Computed values

crystal & space group & method & result \\
\hline
Ba3PtC2 & R-3 & HSE06 & formation energy -0.20 eV/atom \\
orthorhombic tungsten dioxydifluoride & P2$_1$2$_1$2$_1$, #19 & r²SCAN+rVV10 & volume 14.4 Å3/atom \\
tetragonal BaMnFeAs$_2$ & I$\bar{4}$m2, #119 & r²SCAN & ρ 5.90 g/cm3; energy above the convex hull of competing phases 52 meV per atom; cohesive energy 3.92 eV/atom; density of states at the Fermi level 0.43 per eV per atom \\
orthorhombic KMnO2 & Pmmn & r²SCANh & magnetization M 0.00 μB per atom \\